First-principles data

| compound | functional | remark | hop frequency per pathway in the easiest direction at 25 °C [s⁻¹] | hop frequency per pathway in the easiest direction at 100 °C [s⁻¹] | hop frequency per pathway in the easiest direction at 250 °C [s⁻¹] | hop frequency per pathway in the easiest direction at 400 °C [s⁻¹] |
|---|---|---|---|---|---|---|
| Cu adatom (single) on Cu(111), top layer Cu_3Ni in composition | transition-state theory on RPBE with r2SCAN+rVV10's prefactor | not checked against measurements; the added element's arrangement is assumed | 1.6e+09 | 6.7e+09 | 3.4e+10 | 8.4e+10 |